Simulation summary

Formula; Space group; System; Theory; Remark; Result
zinc-blende AlAs; F-43m; O on As's site next to Si on Al's site, charge 0, atom: Al with 1 O at 1.89 Å and 3 As at 2.46 to 2.52 Å, 1.9 Å from the defect; HSE06 ΔSCF on r²SCAN geometries; "such values missed their lab check, which had only other elements; one k-point can split like atoms by about 0.3 eV"; ΔE_B(Al 2p) relative to the perfect crystal 0.85 eV
amorphous In-Ga-Zn oxide (In:Ga:Zn = 2:1:2); -; "O atom (bonded to 2 In and 2 Zn; 3.14 Å from the defect) at an O vacancy holding one H (charge -1; as H on metal; the missing O was bonded to 1 In, 1 Ga and 1 Zn; nearest metals Ga at 1.5 Å, Zn at 1.9 Å, In at 2.0 Å, Zn at 3.4 Å and Zn at 3.7 Å)"; HSE06 on r²SCAN geometries; "such values missed their lab check; a learned potential made the glass; it may ionize in a larger cell; metals trap two of the electrons, and in HSE06 such forms are almost never as stable as charge +1"; nuclear quadrupole coupling constant C_Q of ¹⁷O 2.06 MHz
Si–O bond-breaking reaction of the OH⁻ anion with the titanium silicate cluster Si(OH)3-OTi(OH)3 in water; -; with 3 extra explicit water molecules and 1 M etchant, via an associative route; ωB97M-V/C-PCM//B3LYP-D4; "this method missed its lab check; the change with temperature is unreliable; the metal has fewer neighbors than in many solids, so may react far more easily than its film; the metal may hold too few waters; forms with a further bridge, which can be much lower, were left out"; per-bond log10 TST rate (rate in s⁻¹) for 1 M etchant at T = 80 °C 2.9
Fe_2 on Si(111):CH3, one CH3 per outermost Si atom; -; lowest-energy isomer identified, without surface reaction; HSE06+D3(BJ)//r²SCAN+rVV10; "the same calculation in r2SCAN+rVV10 missed its lab check; may include a change of the surface itself; an atom lies within the surface; the lowest form lies wholly beneath the top layer; the flat form isn't level"; "energy gain per atom on clustering of isolated adatoms (positive if clustering is favourable) 0.10 eV; ΔE for detaching one adatom to infinite separation on the surface 0.21 eV"
ordered Mg0.5Zn0.5Se; #115; tantalum at the zinc position, chemically ordered alloy; DD-RSH-CAM; -; "ZPL (e⁻ capture at q = +2) 2.29 eV; relaxation energy E_rel (electron capture, initial charge +2) 0.43 eV; average vibrational quantum for electron capture by a centre of charge +2 31 meV; lower bound on the Huang–Rhys factor S for electron capture in charge state +2 14.1; classical energy barrier to non-radiative electron capture by the defect in charge state +2 1.99 eV; vertical emission energy for radiative electron capture by the +2 state 1.86 eV"
reactant complex of the gas-phase ligand exchange MoCp2Cl2 + BH3 → MoHCp2Cl + BH2Cl; -; 2S+1 = 1; ωB97X-D3(BJ); -; "boron–chlorine distance for the bond that the reaction forms 2.02 Å; Mayer bond order (MBO) of the B–Cl bond created during the reaction 0.63"
t-phase Hf0.5Zr0.5O2 (P42/nmc) doped with 6.25% Al (cation-site basis) and 3.12% H (anion-site basis); -; zero stress, one Hf15Zr15Al2O62H2 special quasirandom structure (SQS); DFT (PBEsol); "not checked against measurements; the tetragonal cell is distorted, and is tetragonal only on average; the cell is held, and may deform if free"; mean electronic dielectric constant 5.22
H-covered Ge(001)-2×1; -; reaction GeCl2(g) + H* → GeHCl2* (insertion in a surface bond) at a surface Ge atom, in-plane supercell area 2.56 nm²; transition-state theory on RPBE//r²SCAN+rVV10; not checked against measurements; "base-10 logarithm of the per-site rate (s⁻¹, per free site) of barrier crossing from the gas at 1 Torr and 300 °C -9.8; base-10 logarithm of the per-site rate (s⁻¹, per free site) of barrier crossing from the gas at 1 Torr and 400 °C -8.1; base-10 logarithm of the per-site rate (s⁻¹, per free site) of barrier crossing from the gas at 1 Torr and 500 °C -6.8"
the reaction N2O* → N2* + O* on Rh(111) precovered with 9.9 O per nm²; -; 1.01 nm² cell; r²SCAN+rVV10//rev-vdW-DF2; "the same calculation in rev-vdW-DF2 missed its lab check on clean surfaces' barriers; the barrier may be far too high, as the path may not begin at the reactant's lowest pose; the layer rearranges into a higher form than its reference, and a lower one may exist; the search may have missed a lower arrangement of the layer; the slab's lower magnetic state isn't used; it binds differently on the clean surface"; transition-state energy relative to that on the clean surface, both referenced to the gas phase 1.31 eV
clean (111) surface of iridium; -; "surface Ir atom (bonded to 9 Ir, and to Ru of the adsorbate; level with the adsorbate-free surface's top heavy atom; one of 4 alike) beside the adsorbed product of the step Ru(EtCp)2 → Ru(EtCp)* + EtCp*, areal coverage of 0.98 per square nanometer"; PBEsol ΔSCF on r²SCAN+rVV10 geometries; "its lab check passed, but had no case like this; the product may have lower forms"; "Ir 4f7/2 BE (vs. E_F, one-point calibration to experiment) 60.33 eV; iridium 4f7/2 core-electron binding energy shift (ΔCEBE) from the same level in the substrate -0.48 eV"
a shorted capacitor of wurtzite AlN (0001) on Pt(111) and under Ti-ended TiN(111); -; 8 cation planes thick, fcc Pt and rock-salt TiN strained to fit the film, abrupt single-domain model, polarized away from the top interface, planes counted from the interface that the polarization points away from; r²SCAN+rVV10; not checked against measurements; "layer-resolved out-of-plane cation–anion polar shift (cation layer 7) 0.61 Å; layer-resolved out-of-plane cation–anion polar shift (cation layer 8) 0.65 Å"
interstitial Ni in amorphous MgSiO3; -; in charge state +3, E_F = (E_VBM + E_CBM)/2, averaged over the most favourable site per cell; DD-PBE0 on r²SCAN geometries; "not checked against measurements; a learned potential made the glass; charge or spin leaves the guest in some cells; the glass settled further in some cells; this method may prefer other sites"; solution energy referenced to the isolated Ni atom -0.03 eV
bare monoclinic HfO2(-111); -; ordered monolayer of the phosphonic acid C6H2F5O3P (R-PO(OH)2 → RPO3H* + H*, R = pentafluorophenyl, H* on a surface anion), 2.29 molecules per nm², 1 per cell; rev-vdW-DF2; "this kind of calculation missed its lab check; protons moved, so the layer isn't quite the equation's product"; coating thickness t (highest atom of the surface before coating to highest atom of the monolayer, H ignored) 7.2 Å
gallium phosphide (GaP); -; technetium at the gallium position, charge -1, spin 1/2, about C3v symmetry, nucleus: P with 1 Tc at 2.29 Å and 3 Ga at 2.34 to 2.37 Å, 2.29 Å from the atom with the most spin, mean of 3 alike; HSE06 hybrid DFT; the isotropic part lacks core polarization; "weakest principal phosphorus-31 hyperfine coupling -39.3 MHz; ³¹P A-tensor principal component of second-largest magnitude -43.4 MHz; strongest principal phosphorus-31 hyperfine coupling -43.6 MHz"
V2N; P-31m; In on N's site, the lowest of the inequivalent sites, rich limits set by the pure elements or spontaneous vacancies, ignoring other compounds; r2SCAN meta-GGA; not checked against measurements; "heat of solution of bulk indium at the V-rich limit 6.24 eV; heat of solution of bulk indium at the N-rich limit 9.52 eV"
amorphous In-Ga oxide (In:Ga = 2:1); -; "O atom (bonded to 2 In and 1 Ga; 2.66 Å from the defect) at an O vacancy holding one H (charge -1; as H on metal; the missing O was bonded to 2 In and 1 Ga; nearest metals Ga at 1.8 Å, In at 2.0 Å, In at 2.4 Å, In at 3.4 Å and In at 3.5 Å)"; LAK on r²SCAN geometries; "such values missed their lab check; a learned potential made the glass; it may ionize in a larger cell; metals trap two of the electrons, and in HSE06 such forms are almost never as stable as charge +1; includes a lasting rearrangement of the glass"; nuclear quadrupole coupling constant C_Q of ¹⁷O 3.58 MHz
CuCl adsorbed on the Al/Cu-terminated (101) surface of θ-CuAl2; -; -; rev-vdW-DF2; -; "nearest surface Al distance from adsorbate Cu 2.42 Å; shortest Cu-Cu bond length at the adsorbate/surface interface 2.51 Å; nearest surface Al distance from adsorbate Cl 2.28 Å; adsorbate Cu–Cl bond length 2.37 Å"
hexagonal La2O3; P-3m1; N on O's site, net spin 0 μB at charge +5 and 1 μB at charge +4; HSE06 hybrid DFT; "an unsure charge correction; such values missed their lab check"; emission bandwidth at 0 K for electron capture by a center of charge +5 0.53 eV
step Al(CH3)2Cl* + ZrF4* → Al(CH3)2ClF* + ZrF3* on ZrAl3(110) (D0_23 structure, Al-terminated); -; -; harmonic transition-state theory on rev-vdW-DF2; "this method missed its lab check on barriers; only an estimate, as no saddle converged; further bonds break past the saddle"; "log10 of the forward rate constant in s⁻¹ at 200 °C, per site at unit coverages -1.3; log10 of the forward rate constant in s⁻¹ at 300 °C, per site at unit coverages 1.3; log10 of the forward rate constant in s⁻¹ at 400 °C, per site at unit coverages 3.1; log10 of the reverse rate constant in s⁻¹ at 300 °C, per site at unit coverages 5.4"
Fe(110) with an adatom; -; reaction FeCl2* + PMe3(g) → FeCl2(PMe3)* at the added Fe atom (originally bonded to 4 Fe), 1.44 nm² cell; rev-vdW-DF2//r²SCAN+rVV10; "not checked against measurements; a ligand lies nearer to the terrace than to the adatom; a state may be metastable"; ΔE_uptake of the ligand -1.70 eV
amorphous Ga-Zn oxide (Ga:Zn = 2:1); -; Zn atom (bonded to 4 O at 1.98 to 2.23 Å), defect-free, quenched sample 7; HSE06 on r²SCAN geometries; "such values missed their lab check; a learned potential made the glass"; zinc-67 quadrupolar coupling C_Q 22.6 MHz
reduced-density amorphous InGaZnO4 (ρ = 5.24 g cm⁻³); -; O atom (of those within 4 Å) whose 1s level changes most at an O vacancy (charge 0); HSE06 ΔSCF on r²SCAN geometries; "not checked against measurements; a learned potential made the glass; some sites aren't minima in HSE06; some sites include a lasting rearrangement of the glass"; average O 1s chemical shift for oxygen bonded to 1 In, 1 Ga and 1 Zn (8 sites, relative to the mean oxygen binding energy in the defect-free film) -0.38 eV
a single Y adatom on bare θ-TaN(0001), ending in Ta; -; -; transition-state theory on r²SCAN+rVV10 with rev-vdW-DF2's prefactor; "this method missed its lab check on barriers; the program warned about an electronic state; the slab's magnetism may be an artefact"; "single-path hopping rate in the most favorable direction at 25 °C 1.5e+10 s⁻¹; single-path hopping rate in the most favorable direction at 100 °C 3.8e+10 s⁻¹"
reaction Sc(MeCp)3* → Sc(cyclo[C(CH2)CHCHCHCH])(MeCp)2* + H* on Sc/Si-terminated ScSi(010) (axes c < a < b); -; -; harmonic transition-state theory on RPBE//rev-vdW-DF2; an adsorbate's ring lies on the surface, and has nearly left its metal; log10 of the reverse rate constant in s⁻¹ at 300 °C, per site at unit coverages -0.3